Calculated properties

rev-vdW-DF2 predicts that PbSiP2 (P3m1, trigonal) (-4.5% biaxial strain in the (0001) plane, other dimensions held) has a nearest-neighbor distance averaged over all atoms of 2.345 Å, a shortest Pb–neighbor distance in the first coordination shell of 2.640 Å and a longest center-to-vertex distance in the Pb coordination polyhedron of 2.640 Å.